When CrBr2Cl (P1) is calculated with rVV10 (remark: doubtful), the electron effective mass m* is 1.94 m0.
When ordered Hf1.5Ti0.5Pb (Fmm2) is calculated with PET-OMat-S (machine-learned potential), the average volume per atom is 22.7 Å^3/atom.
When Hf3Si4C7 (R3m) is calculated with r²SCAN (remark: doubtful), the hole conductivity effective mass (directional harmonic mean) is 2.427 m0.
We ran GGA-PBEsol on MgTiCu4 (Cmmm) and found that its average DOS within approximately ±0.2 eV of the Fermi level is 0.442 states/eV per atom, its G_VRH is 43.93 GPa, its E_VRH is 118.3 GPa, its isotropic Poisson ratio (VRH) is 0.347, its speed of sound (longitudinal, polycrystalline) is 5.214 km/s and its S-wave velocity of the polycrystalline material is 2.525 km/s.
When Pb3As4 (P-43m) is calculated with mBEEF, the average volume per atom is 30.7 Å^3/atom.
We ran DFT-LDA on IrAg7 (Fm-3m) (+3% biaxial strain in the (001) plane) and found that its average DOS within approximately ±0.2 eV of the Fermi level is 0.387 states/eV per atom, its strain-induced change in total energy is 5.994 meV/atom and its average in-plane stress (σxx + σyy)/2 (tensile > 0) is 1.825 GPa.
When CaHfNb2B8 (Immm) is calculated with GGA-PBEsol (remark: without LO-TO splitting), the highest phonon wavenumber at q = 0 (without LO–TO splitting) is 808 cm⁻¹.
We ran SOGGA on TiVMo2O6 (R3) and found that its spin polarisation of the electronic states near the Fermi level is -14.29 %.
We ran DFT-LDA on TaAs2 (P6422) and found that its E_f is -0.18 eV per atom.
We ran GGA-PBEsol on ordered Hf0.5Ti0.5Te2 (Imm2) and found that its S-wave velocity of the polycrystalline material is 1.912 km/s and its Debye temperature from elastic constants is 207.5 K.
When Sr3Al2As4 (C2/c) (+0.75% biaxial strain in the (100) plane) is calculated with DD-PBE0, the computed minimum direct band gap is 1.834 eV.
When TiIrBi (F-43m) is calculated with r²SCAN, the average volume per atom is 20.6 Å^3/atom.